Calculated properties

## tetragonal Zr2InBiTe2 [No. 115]
GGA-PBEsol results
ρ: 8.629 g/cm3
average nearest-neighbor distance ⟨d_NN⟩: 2.997 Å
cell parameter a: 4.103 Å
lattice parameter c: 8.702 Å
In-site bond length averaged over the 8 nearest neighbours: 3.008 Å

## Li2CSe3 [P63/mcm]
GGA-PBE results
ρ: 3.792 g/cm3
average nearest-neighbor distance ⟨d_NN⟩: 2.177 Å
cell parameter a: 6.168 Å
lattice parameter c: 6.985 Å
mean first-shell distance ⟨R⟩ for the Se site: 1.881 Å

## B20 RuGe [P213]
GGA-PBE results
ρ: 9.855 g/cm3
average nearest-neighbor distance ⟨d_NN⟩: 2.468 Å
cell parameter a: 4.892 Å
Ge-site bond length averaged over the 13 nearest neighbours: 2.821 Å
experiment: a = 4.846 Å (FeSi type, x-ray diffraction)

## orthorhombic YSc2AlN4 [No. 47]
GGA-PBEsol results
ρ: 4.795 g/cm3
average nearest-neighbor distance ⟨d_NN⟩: 2.173 Å

## VTiO4 [Cmmm]
GGA-PBEsol results
ρ: 4.488 g/cm3
average nearest-neighbor distance ⟨d_NN⟩: 1.920 Å
cell parameter a: 6.441 Å
unit-cell parameter b: 6.502 Å
lattice parameter c: 2.877 Å
V-site bond length averaged over the 6 nearest neighbours: 1.918 Å

## rhombohedral Pb2SnCd2Te5 [No. 160]
GGA-PBEsol results
ρ: 7.704 g/cm3
average nearest-neighbor distance ⟨d_NN⟩: 3.071 Å
cell parameter a: 4.413 Å
lattice parameter c: 53.51 Å
Te-site bond length averaged over the 6 nearest neighbours: 3.113 Å

## trigonal Al2NP [No. 156]
GGA-PBE results
ρ: 2.691 g/cm3
average nearest-neighbor distance ⟨d_NN⟩: 2.049 Å
cell parameter a: 3.498 Å
lattice parameter c: 17.28 Å
mean first-shell distance ⟨R⟩ for the Al site: 2.126 Å

## rhombohedral AuSn [No. 166]
GGA-PBEsol results
ρ: 11.77 g/cm3
average nearest-neighbor distance ⟨d_NN⟩: 2.833 Å
cell parameter a: 3.754 Å
lattice parameter c: 10.95 Å
minimum Au–neighbor distance d_min: 2.833 Å
experiment: AuSn (δ, NiAs type, P63/mmc): density = 11.74 g/cm³

## orthorhombic TiAlN2 [No. 59]
GGA-PBEsol results
ρ: 4.826 g/cm3
average nearest-neighbor distance ⟨d_NN⟩: 2.026 Å
cell parameter a: 2.908 Å
unit-cell parameter b: 4.110 Å
lattice parameter c: 5.923 Å
Ti-site bond length averaged over the 6 nearest neighbours: 2.109 Å

## hexagonal SnZnTe2 [No. 186]
GGA-PBE results
ρ: 4.866 g/cm3
average nearest-neighbor distance ⟨d_NN⟩: 2.784 Å
cell parameter a: 4.367 Å
lattice parameter c: 18.16 Å
Sn-site bond length averaged over the 4 nearest neighbours: 3.206 Å

## trigonal Sr3O2Se [No. 164]
GGA-PBEsol results
ρ: 5.015 g/cm3
average nearest-neighbor distance ⟨d_NN⟩: 2.695 Å
cell parameter a: 3.853 Å
lattice parameter c: 9.629 Å
Se-site bond length averaged over the 6 nearest neighbours: 2.973 Å

## tetragonal CoRu3AgCd3 [No. 99]
GGA-PBE results
ρ: 10.03 g/cm3
average nearest-neighbor distance ⟨d_NN⟩: 2.702 Å
cell parameter a: 4.025 Å
lattice parameter c: 8.245 Å
Ru-site bond length averaged over the 12 nearest neighbours: 2.785 Å

## trigonal MoVC2 [No. 164]
GGA-PBEsol results
ρ: 7.308 g/cm3
average nearest-neighbor distance ⟨d_NN⟩: 2.125 Å
cell parameter a: 2.867 Å
lattice parameter c: 5.454 Å
V-site bond length averaged over the 6 nearest neighbours: 2.105 Å

## tetragonal FePt2Cu [No. 123]
GGA-PBEsol results
ρ: 15.74 g/cm3
average nearest-neighbor distance ⟨d_NN⟩: 2.633 Å
cell parameter a: 3.895 Å
lattice parameter c: 3.544 Å
Cu-site bond length averaged over the 12 nearest neighbours: 2.673 Å
experiment: density = 15.62 g/cm³ (tulameenite, calculated from X-ray cell), a = 3.891, c = 3.577 Å (tulameenite)

## CoMnCS [Pmn21]
GGA-PBEsol results
ρ: 6.199 g/cm3
average nearest-neighbor distance ⟨d_NN⟩: 1.979 Å
cell parameter a: 3.042 Å
unit-cell parameter b: 6.338 Å
lattice parameter c: 4.389 Å
S-site bond length averaged over the 7 nearest neighbours: 2.442 Å

## trigonal TiSSe [No. 164]
PBE+D3(BJ) results
ρ: 4.495 g/cm3
average nearest-neighbor distance ⟨d_NN⟩: 2.493 Å
cell parameter a: 3.380 Å
lattice parameter c: 23.73 Å

## cubic Au2S [No. 224]
GGA-PBEsol results
ρ: 9.642 g/cm3
experiment: density = 11 g/cm³ (cubic, 298 K)

## monoclinic Sc2InAl3Cd3O12 [No. 8]
r²SCAN results
ρ: 5.360 g/cm3
average nearest-neighbor distance ⟨d_NN⟩: 1.980 Å
cell parameter a: 5.723 Å
unit-cell parameter b: 9.915 Å
lattice parameter c: 9.101 Å
∠(a, c) of the conventional cell: 102.1 degrees

## trigonal Ga2AlN3 [No. 156], P3m1 order with 17% unlike pairs
LDA results
ρ: 5.353 g/cm3
average nearest-neighbor distance ⟨d_NN⟩: 1.904 Å
cell parameter a: 3.131 Å
lattice parameter c: 15.24 Å

## orthorhombic Cr3MoO12 [No. 25]
GGA-PBEsol results
ρ: 3.359 g/cm3
average nearest-neighbor distance ⟨d_NN⟩: 1.684 Å
cell parameter a: 4.939 Å
unit-cell parameter b: 9.883 Å
lattice parameter c: 4.497 Å
Cr-site bond length averaged over the 5 nearest neighbours: 1.733 Å

## trigonal Ge2SbGaTe5 [No. 156], P3m1 order with 10% unlike pairs
rVV10 results
ρ: 5.947 g/cm3
average nearest-neighbor distance ⟨d_NN⟩: 2.929 Å
cell parameter a: 4.241 Å
lattice parameter c: 34.94 Å

## hexagonal close-packed Ni, spins alternating (11-20) planes
GGA-PBE results
ρ: 8.971 g/cm3
average nearest-neighbor distance ⟨d_NN⟩: 2.476 Å
experiment: Ni (fcc, Fm-3m): density = 8.91 g/cm³ (298 K)

## hexagonal KCo2Zn9 [No. 191], at 9 GPa
r²SCAN results
ρ: 7.429 g/cm3
average nearest-neighbor distance ⟨d_NN⟩: 2.466 Å
shortest K nearest-neighbour distance: 2.696 Å
longest K bond length in the first coordination shell: 4.224 Å
relative change in volume ΔV/V_0: -19.86 %

## δ-NbN
GGA-PBE results
ρ: 8.229 g/cm3
average nearest-neighbor distance ⟨d_NN⟩: 2.210 Å
cell parameter a: 4.419 Å
Nb-site bond length averaged over the 6 nearest neighbours: 2.210 Å
experiment: density = 8.4 g/cm³ (NaCl type), a = 4.42 Å (rock salt)